Ba2Pt5Cu5 [Pmmm], neutral Cu vacancy (next to 4 Cu and 4 Pt), 24-atom cell | r²SCAN | avg. 1NN radial relaxation around the defect (+ outward, − inward) 0.017 Å | maximum displacement of a host atom from its unrelaxed position 0.065 Å
YAgS2 [P-421m, no. 113], (0 0 1) surface plane, d_slab = 12.2 Å | optB86b-vdW (remark: doubtful: it includes the strain energy of another functional's geometry) | γ_surf 0.74 J m-2